Simulation summary

formula & space group & functional & remark & formation energy [eV per atom] \\
\hline
ordered Cs$_{0.75}$Na$_{0.25}$Te & Immm & HSE06 & - & -0.93 \\
In3GeBi & P21/m & MACE-MPA-0 (machine-learned potential) & - & 0.07 \\
Sc3Au2Cu & P-3m1 & r2SCAN & - & -0.69 \\
ScHTeSe & Cmc2$_{1}$ & r²SCAN+D3(BJ) & - & -1.00 \\
CeBiTe (cerium bismuth telluride) & P4/nmm & r2SCAN & - & -1.26 \\
MnCoF$_{6}$ (manganese cobalt fluoride) & R-3 & r2SCAN & not the ground state & -2.55 \\
In6PSb5 & Pmm2 & vdW-DF & doubtful: it includes the strain energy of another functional's geometry & -0.11 \\
TiMnS$_{8}$ (titanium manganese sulfide) & P422 & LDA & doubtful: it includes the strain energy of another functional's geometry & -0.58 \\
MnSi6 & Cmcm & PBEsol & - & 0.12 \\
SrCaTi$_{4}$O$_{8}$ (strontium calcium titanium oxide) & Amm2 & r²SCAN+D3(BJ) & - & -3.25 \\
Ir2CoAl2 & I4/mmm & PET-OMat-S (machine-learned potential) & - & -0.39 \\
SnTaMoS6 & P3m1 & MS-B86bl & doubtful: it includes the strain energy of another functional's geometry & -0.48 \\